Computed values

Ti10BC5Si4 in P2/m, no. 10 by DFT (LDA) (remark: doubtful: it includes the strain energy of another functional's geometry) → ΔH_mix relative to Ti5C3Si2 (R-3m) and Ti5B3Si2 (R-3m) -4.860 meV atom⁻¹
Ti10B5CSi4 in Pm, no. 6 by DFT (LDA) (remark: doubtful: it includes the strain energy of another functional's geometry) → ΔH_mix relative to Ti5C3Si2 (R-3m) and Ti5B3Si2 (R-3m) -0.030 meV atom⁻¹